Simulation summary

Formula; Space group; Case; Theory; Result
TaNbAsP; Imm2; (100) surface, 11.8 Å film; DFT (PBE); electronic DOS in a window of about ±0.2 eV centered on the Fermi energy 0.452 states/eV per atom
ordered KI₀.₂₅Cl₀.₇₅; Pm3̄m; -; DFT (PBEsol); "longitudinal wave velocity of the polycrystalline aggregate 3.393 km/s; isotropic aggregate VS 1.892 km/s; Debye temperature from elastic constants 193.0 K"
MgCd2Zn2Te5; R3m; (11-20) surface, 8.9 Å film; r2SCAN meta-GGA; surface energy 0.27 J m-2
Hf₂S₂SeTe; Pm; -; PBE+D3(BJ); "cell length a 6.135 Å; lattice constant b 3.696 Å; lattice parameter c 6.414 Å; crystal density 7.168 g/cm^3; mean nearest-neighbour distance 2.614 Å; ∠(a, c) of the conventional cell 90.19 °"
Pb₄SnS₄Te; Cm; neutral interstitial tellurium, 30-atom cell, from the pure elements; DFT (PBEsol); energy of formation 2.42 eV
Si2Ge5C; P3m1; neutral Ge vacancy (site 2 of 5), 32-atom cell; DFT (PBEsol); electronic DOS in a window of about ±0.4 eV centered on the Fermi energy 0.232 states/eV per atom
Ga2Al2Se3S; P3m1; Cl substituting for S (site 1 of 2), 25% Cl; PBE+D3(BJ); calculated HOMO-LUMO gap 0.000 eV
HfNbAl₆; C2/m; -; DFT (PBE); "cell length a 9.612 Å; lattice constant b 3.891 Å; lattice parameter c 7.801 Å; crystal density 5.397 g/cm^3; mean nearest-neighbour distance 2.740 Å; ∠(a, c) of the conventional cell 113.9 °"